DFT results

We ran HSE06 on monoclinic SrAgBiSe3 [P21/m] and found that its avg. distance from Se to its 5 NNs is 2.990 angstrom.